First-principles data

Ge2Sb2Te5 (Cm, #8) by PET-MAD-S 1.6 (machine-learned potential) → atomic volume 31.9 Å³/atom
NaAlSi2N4 (I-4, #82) by PET-OMAD-S+D3(BJ) (machine-learned potential) → atomic volume 10.2 Å³/atom
WRuIr2O8 (Pmmm), -4.5% biaxial strain in the (001) plane by DFT-PBE → DOS within ~0.4 eV of EF 0.459 states/eV per atom, average in-plane normal stress (+ tensile, − compressive) -36.40 GPa
Zr2Se3S (Cm, #8), +0.5% equibiaxial strain in (100) by PET-OMat-S+D3(BJ) (machine-learned potential) → E(ε) − E(0) 0.471 meV/atom, average in-plane normal stress (+ tensile, − compressive) 0.636 GPa
BaSnZr2O6 (Pmm2), +0.5% biaxial strain in the (001) plane by DFT-r2SCAN → electron band mass 0.87 mₑ
Cs2CuCrF6 (I4/mmm) by PBE+U → largest local magnetic moment (spin contribution) 2.930 μ_B
MgGeO3 (R32, #155), pressurized to 8 GPa by DFT-PBE → volumetric strain -4.165 %
AlB2-type MoB2 by DFT-PBE → E_form -0.29 eV/atom; vs lab value: formation enthalpy = -96.3 kJ/mol (hexagonal, 298 K)
Hf2NbN3 (Cmmm, #65) by DFT-r2SCAN → E_form -1.73 eV/atom
Cd6S3Se2Te (Cm, #8), ε_[010] = -0.8%, uniaxial by PET-MAD-S 1.6+D3(BJ) (machine-learned potential) → atomic volume 27.4 Å³/atom
CdMgS2 (P3m1, #156) by DFT-PBE → lowest zone-center optical phonon frequency (negative if imaginary) 64.58 cm⁻¹
HfTa3Si4 (Pm) by LAK → DOS within ~0.2 eV of EF 0.422 states/eV per atom